First-principles data

Calculations on BaMg4Y [F-43m, no. 216] with DFT (r2SCAN) yield an optical dielectric constant (real part, 633 nm) of -4.7 and an absorptive part ε_2 of the complex permittivity for 633 nm light of 7.3.
Calculations on CoFe3Mo2 [P6_3/mmc, no. 194] with DFT (r2SCAN) yield an optical dielectric constant (real part, 633 nm) of 4.0 and an absorptive part ε_2 of the complex permittivity for 633 nm light of 36.
With DFT (r2SCAN), we obtain for Ti [R-3m] an optical dielectric constant (real part, 633 nm) of -3.0 and an absorptive part ε_2 of the complex permittivity for 633 nm light of 25.
Calculations on CuSc2Sn6 [Cmmm, no. 65] with DFT (r2SCAN) yield an optical dielectric constant (real part, 633 nm) of -9.9 and an absorptive part ε_2 of the complex permittivity for 633 nm light of 32.
Calculations on LaHfPd4Al2 [P-6m2] with DFT (r2SCAN) yield an optical dielectric constant (real part, 633 nm) of -1.1 and an absorptive part ε_2 of the complex permittivity for 633 nm light of 9.6.
Calculations on Cu4La5Mg [P4/mmm, no. 123] with DFT (r2SCAN) yield an optical dielectric constant (real part, 633 nm) of -4.2 and an absorptive part ε_2 of the complex permittivity for 633 nm light of 16.
With DFT (r2SCAN), we obtain for Sr2MgCu3Ga4 [P-4m2] an optical dielectric constant (real part, 633 nm) of -15 and an absorptive part ε_2 of the complex permittivity for 633 nm light of 12.
Calculations on Ge3Ir4Y2Zn [P-4m2, no. 115] with DFT (r2SCAN) yield an optical dielectric constant (real part, 633 nm) of 2.5 and an absorptive part ε_2 of the complex permittivity for 633 nm light of 20.
With DFT (r2SCAN), we obtain for SrCaNi2P2 [P-3m1] an optical dielectric constant (real part, 633 nm) of -0.92 and an absorptive part ε_2 of the complex permittivity for 633 nm light of 5.4.
Calculations on SrAgInSn2 [I-4m2] with DFT (r2SCAN) yield an optical dielectric constant (real part, 633 nm) of 8.5 and an absorptive part ε_2 of the complex permittivity for 633 nm light of 30.
With DFT (r2SCAN), we obtain for AuLaPt [C2/m, no. 12] an optical dielectric constant (real part, 633 nm) of 4.5 and an absorptive part ε_2 of the complex permittivity for 633 nm light of 13.
Calculations on ordered ZnIn0.5Ga2.5 [Immm, no. 71] with DFT (r2SCAN) yield an optical dielectric constant (real part, 633 nm) of -46 and an absorptive part ε_2 of the complex permittivity for 633 nm light of 35.
With DFT (r2SCAN), we obtain for Ba3Zn2Sn3 [Cmcm] an optical dielectric constant (real part, 633 nm) of 3.4 and an absorptive part ε_2 of the complex permittivity for 633 nm light of 17.
With DFT (r2SCAN), we obtain for Y2NiSn4 [Amm2] an optical dielectric constant (real part, 633 nm) of 0.98 and an absorptive part ε_2 of the complex permittivity for 633 nm light of 24.
Calculations on Ni4Si [I4/m] with DFT (r2SCAN) yield an optical dielectric constant (real part, 633 nm) of -10 and an absorptive part ε_2 of the complex permittivity for 633 nm light of 18.
Calculations on La2PdGa7 [P4mm] with DFT (r2SCAN) yield an optical dielectric constant (real part, 633 nm) of -4.8 and an absorptive part ε_2 of the complex permittivity for 633 nm light of 28.
With r²SCAN+rVV10, we obtain for BiS4Sn2 [R-3m, no. 166] an optical dielectric constant (real part, 633 nm) of 17 and an absorptive part ε_2 of the complex permittivity for 633 nm light of 11.
Calculations on CuAg8In2 [C2/m] with DFT (r2SCAN) yield an optical dielectric constant (real part, 633 nm) of -16 and an absorptive part ε_2 of the complex permittivity for 633 nm light of 9.1.
Calculations on TiReSi [P-62m] with DFT (r2SCAN) yield an optical dielectric constant (real part, 633 nm) of 24 and an absorptive part ε_2 of the complex permittivity for 633 nm light of 33.
With DFT (r2SCAN), we obtain for Cu2NiP [R3m, no. 160] an optical dielectric constant (real part, 633 nm) of 0.22 and an absorptive part ε_2 of the complex permittivity for 633 nm light of 17.
With DFT (r2SCAN), we obtain for Ge2SSe3Y6 [C2/m, no. 12] an optical dielectric constant (real part, 633 nm) of 4.6 and an absorptive part ε_2 of the complex permittivity for 633 nm light of 8.3.
Calculations on La3P2Te [P-3m1] with r²SCAN+rVV10 yield an optical dielectric constant (real part, 633 nm) of 9.3 and an absorptive part ε_2 of the complex permittivity for 633 nm light of 2.5.
Calculations on La4CTe2S [P2/m] with r²SCAN+rVV10 yield an optical dielectric constant (real part, 633 nm) of 3.0 and an absorptive part ε_2 of the complex permittivity for 633 nm light of 4.2.
With DFT (r2SCAN), we obtain for Pd9SbY2 [P4/mmm, no. 123] an optical dielectric constant (real part, 633 nm) of 5.9 and an absorptive part ε_2 of the complex permittivity for 633 nm light of 21.
Calculations on Au3Ga4La2Sc [P-4m2, no. 115] with DFT (r2SCAN) yield an optical dielectric constant (real part, 633 nm) of -2.1 and an absorptive part ε_2 of the complex permittivity for 633 nm light of 20.
With DFT (r2SCAN), we obtain for CCoSr [P2_1/c, no. 14] an optical dielectric constant (real part, 633 nm) of 3.7 and an absorptive part ε_2 of the complex permittivity for 633 nm light of 14.
With DFT (r2SCAN), we obtain for AgZn2Ga [R3m] an optical dielectric constant (real part, 633 nm) of -24 and an absorptive part ε_2 of the complex permittivity for 633 nm light of 27.
Calculations on La2AuZn3 [Pmm2] with DFT (r2SCAN) yield an optical dielectric constant (real part, 633 nm) of -8.4 and an absorptive part ε_2 of the complex permittivity for 633 nm light of 13.
Calculations on BaCa2O5Pd [Immm, no. 71] with DFT (r2SCAN) yield an optical dielectric constant (real part, 633 nm) of 4.4 and an absorptive part ε_2 of the complex permittivity for 633 nm light of 1.3.
Calculations on HfTa5Ru6 [Cmmm] with DFT (r2SCAN) yield an optical dielectric constant (real part, 633 nm) of 8.7 and an absorptive part ε_2 of the complex permittivity for 633 nm light of 21.
Calculations on HfPtSi [Pnma] with DFT (r2SCAN) yield an optical dielectric constant (real part, 633 nm) of 11 and an absorptive part ε_2 of the complex permittivity for 633 nm light of 23.
With DFT (r2SCAN), we obtain for Cu10SrY [Pmmm, no. 47] an optical dielectric constant (real part, 633 nm) of -8.7 and an absorptive part ε_2 of the complex permittivity for 633 nm light of 9.3.